When an O atom (neighbours In at 2.09 Å (which has 5 O), In at 2.11 Å (6 O), In at 2.12 Å (6 O); 2.71 Å from the defect) at interstitial H (charge -1; as H on metal; nearest metals Zn at 1.7 Å, In at 1.9 Å, Zn at 2.4 Å, In at 3.1 Å and Ga at 3.5 Å) in InGaZnO4 (amorphous) is calculated with DFT-r2SCAN (remark: such values missed their lab check; a learned potential made the glass; usually not the lowest form at this charge), the nuclear quadrupole coupling constant C_Q of ¹⁷O is 5.59 MHz and the η_Q is 0.68.